Computed values

HfO2(001) (monoclinic, hydroxylated, bridging OH at 7.6 nm⁻²), F atom (in C4HF6; bonded to C; F-C 1.30 Å; one of 2 alike) of reacted hexafluorobutadiene (turned into C4HF6 (with H from the slab, on Hf and O)), 0.95 nm⁻² coverage
functional: r²SCAN ΔSCF on r²SCAN+rVV10 geometries
remark: not checked against measurements; other products may be lower
core-level F 1s binding-energy shift (relative to F bonded to C in gaseous C4F6, F-C 1.31 Å): -0.62 eV
initial-state part of the F 1s shift (relative to F bonded to C in gaseous C4F6, F-C 1.31 Å): 0.17 eV
final-state (screening) part of the F 1s shift (relative to F bonded to C in gaseous C4F6, F-C 1.31 Å): -0.79 eV

fluorine-passivated Si(100)-2×1 surface with a single F on every dimer atom, F atom (bonded to Si of the surface; one of 3 alike) of reacted ClF3 (split into Cl (on Si) and 3 × F (on Si)), 0.85 nm⁻² coverage
functional: PBEsol ΔSCF on r²SCAN+rVV10 geometries
remark: not checked against measurements; other products may be lower
core-level F 1s binding-energy shift (relative to F bonded to Cl in gaseous ClF3, a mean over 3 such atoms): -1.00 eV